Simulation summary

monolayer BiOBr stacked on monolayer MoSi<sub>2</sub>N<sub>4</sub>
functional: r²SCAN+rVV10 with HSE06 band edges
remark: this method failed a lab check: barrier for holes
valence band offset (MoSi<sub>2</sub>N<sub>4</sub> relative to BiOBr): 1.998 eV

monolayer MoSSe stacked on monolayer MoSeTe
functional: r²SCAN+rVV10 with HSE06 band edges
remark: this method failed a lab check: barrier for holes
valence band offset (MoSeTe relative to MoSSe): 0.546 eV

monolayer BiI<sub>3</sub> stacked on monolayer GeSe
functional: r²SCAN+rVV10 with HSE06 band edges
remark: this method failed a lab check: barrier for holes
valence band offset (GeSe relative to BiI<sub>3</sub>): 1.789 eV

monolayer PtSSe stacked on monolayer HfS<sub>2</sub>
functional: r²SCAN+rVV10 with HSE06 band edges
remark: this method failed a lab check: barrier for holes
valence band offset (HfS<sub>2</sub> relative to PtSSe): -0.820 eV

monolayer HfNBr stacked on monolayer MoSi<sub>2</sub>N<sub>4</sub>
functional: r²SCAN+rVV10 with HSE06 band edges
remark: this method failed a lab check: barrier for holes
valence band offset (MoSi<sub>2</sub>N<sub>4</sub> relative to HfNBr): 1.026 eV

MoTe2 on arsenene
functional: r²SCAN+rVV10 with HSE06 band edges
remark: this method failed a lab check: barrier for holes
valence band offset (arsenene relative to MoTe<sub>2</sub>): -0.579 eV

monolayer MgAl<sub>2</sub>S<sub>4</sub> stacked on monolayer WS<sub>2</sub>
functional: r²SCAN+rVV10 with HSE06 band edges
remark: this method failed a lab check: barrier for holes
valence band offset (WS<sub>2</sub> relative to MgAl<sub>2</sub>S<sub>4</sub>): 0.110 eV

MoSeS on HfSe2
functional: r²SCAN+rVV10 with HSE06 band edges
remark: this method failed a lab check: barrier for holes
valence band offset (HfSe<sub>2</sub> relative to MoSeS): 0.417 eV

monolayer SnSe<sub>2</sub> stacked on monolayer ZrNCl
functional: r²SCAN+rVV10 with HSE06 band edges
remark: this method failed a lab check: barrier for holes
valence band offset (ZrNCl relative to SnSe<sub>2</sub>): -0.901 eV

monolayer PbFI stacked on monolayer MoSSe
functional: r²SCAN+rVV10 with HSE06 band edges
remark: this method failed a lab check: barrier for holes
valence band offset (MoSSe relative to PbFI): 1.365 eV

monolayer PbI<sub>2</sub> stacked on monolayer SbI<sub>3</sub>
functional: r²SCAN+rVV10 with HSE06 band edges
remark: this method failed a lab check: barrier for holes
valence band offset (SbI<sub>3</sub> relative to PbI<sub>2</sub>): 0.335 eV

monolayer In2Se3-oct stacked on monolayer GeS
functional: r²SCAN+rVV10 with HSE06 band edges
remark: unreliable, as it has next to no gap; this method failed a lab check: barrier for holes
valence band offset (GeS relative to In<sub>2</sub>Se<sub>3</sub>-oct): 1.143 eV